DFT results

At the PBEsol level, a sheet of Bi2Sb4TeSe8 shows a mixing enthalpy ΔH_mix with respect to Bi2Sb4Te9 and Bi2Sb4Se9 in the same 2D structure of 12.88 meV/atom.